{"compound": "tetragonal C1 N1 Ta1 Zr1", "space_group": "P4/mmm, #123", "system": "+1.6% uniaxial strain along [001], other dimensions held", "method": "DFT (r2SCAN)", "electronic DOS in a window of about ±0.2 eV centered on the Fermi energy [states/eV per atom]": 0.333, "average Fermi velocity [10⁵ m/s]": 8.650, "total energy per atom referenced to zero strain [meV/atom]": 4.870, "uniaxial tensile stress (negative in compression) [GPa]": 8.702}
{"compound": "Br1 P1 Ti1", "system": "sheet, -3% uniaxial strain in its plane, at right angles to a shortest lattice vector", "method": "optB88-vdW", "work function φ [eV]": 5.55}
{"compound": "cubic Ni1 Si1 Ti1", "space_group": "F-43m, #216", "system": "on the lattice of VNiSi", "method": "DFT (r2SCAN)", "calculated Eg (direct) [eV]": 1.534}
{"compound": "MoSe2", "system": "sheet", "method": "DFT-LDA", "remark": "without LO-TO splitting", "highest phonon wavenumber at q = 0 (without LO–TO splitting) [cm⁻¹]": 361}